Ge1 O8 Si3 [C2/m, No. 12] (+3% biaxial strain parallel to (100)) was studied in rigid-ion Morse (force field), where its energy relative to the unstrained cell equals 27.10 meV/atom and its mean in-plane stress, positive in tension equals 16.21 GPa.
PtNi7Si8 [Cm] (+3% uniaxial strain along [010], other dimensions held) was studied in MACE-MPA-0 (machine-learned potential), where its energy relative to the unstrained cell equals 5.768 meV/atom and its uniaxial stress, positive in tension equals 4.817 GPa.
Within PET-MAD-S 1.6 (machine-learned potential), MgZn3O4 [P3m1] (+1% biaxial strain in the (0001) plane, other dimensions held) is found to have an energy relative to the unstrained cell of 2.359 meV/atom and a mean in-plane stress, positive in tension of 3.140 GPa.
Ti₂PbC MAX phase (-1.5% biaxial strain parallel to (0001)) was studied in PET-OMAD-S (machine-learned potential), where its energy relative to the unstrained cell equals 6.225 meV/atom and its mean in-plane stress, positive in tension equals -4.341 GPa.
Ir1 Mn6 Pt1 [P6̄m2, No. 187] (biaxially strained by +1.5% in the (0001) plane, cell otherwise fixed) was studied in r2SCAN (remark: doubtful: it includes the strain energy of another functional's geometry), where its energy relative to the unstrained cell equals 24.73 meV/atom.
Within PBE, O2 Pb1 Sn1 [R3m, No. 160] (-3% biaxial strain parallel to (0001)) is found to have an energy relative to the unstrained cell of 11.74 meV/atom and a mean in-plane stress, positive in tension of -3.406 GPa.
Al2 P1 Sb1 [R3m, No. 160] (biaxially strained by +1.6% in the (0001) plane, cell otherwise fixed) was studied in PBE, where its energy relative to the unstrained cell equals 5.796 meV/atom and its mean in-plane stress, positive in tension equals 2.205 GPa.
Li2 Nb1 O6 Ta1 [R3̄, No. 148] (+0.8% biaxial strain parallel to (0001)) was studied in MACE-MPA-0 (machine-learned potential), where its energy relative to the unstrained cell equals 1.084 meV/atom and its mean in-plane stress, positive in tension equals 1.951 GPa.
Ge2 Se1 Te1 [Cm, No. 8] (ε = +1.5% along [010], all other strain components zero) was studied in SevenNet-0 (machine-learned potential), where its energy relative to the unstrained cell equals 1.294 meV/atom and its uniaxial stress, positive in tension equals 1.024 GPa.
Al4 Ga1 P2 Sb3 [R3m, No. 160] (biaxially strained by -2.25% in the (101̄0) plane, cell otherwise fixed) was studied in PBEsol, where its energy relative to the unstrained cell equals 13.11 meV/atom and its mean in-plane stress, positive in tension equals -3.748 GPa.
Within PBEsol, SnGe4Si [Imm2] (+2% biaxial strain in the (001) plane, other dimensions held) (remark: doubtful) is found to have an energy relative to the unstrained cell of 8.263 meV/atom.
Within PBEsol, Pb2CdSn3Te6 [P4/mmm] (+1% uniaxial strain along [110]) is found to have an energy relative to the unstrained cell of 0.793 meV/atom and a uniaxial stress, positive in tension of 1.111 GPa.